r²SCAN run on an O vacancy near the interface of amorphous Y2O3 on amorphous SiO2, 4.3 Å into the amorphous SiO2 from interface 1, at a site bonded to 2 Si (remark: one site in one model; shallow levels aren't counted) finished: lowest-formation-energy charge state with the Fermi level at the valence band edge of amorphous Y2O3 = 2 e, q at EF = E_CBM of amorphous Y2O3 = 0.00 e